WC gives Hf2ZrTiO8 in I-4 a theoretical bandgap of 3.35 eV.

GGA-PBE gives a (010) slab of CoAl in C2/m (slab thickness = 5.8 Å) an average nearest-neighbor distance of 2.451 Å, a distance between the top and bottom atomic planes of the slab of 4.157 Å and a shortest interatomic distance d_min of 2.422 Å.

PBE+D3 predicts that an isolated sheet of InGaSSe in R3m (1-layer slab) (remark: doubtful) has a directional harmonic mean hole mass ⟨1/mh*⟩⁻¹ of 3.687 m0.

r²SCAN gives the (11-20) surface of MgReN2 in P63/mmc (4.3 Å film) a γ_surf of 1.90 J m⁻².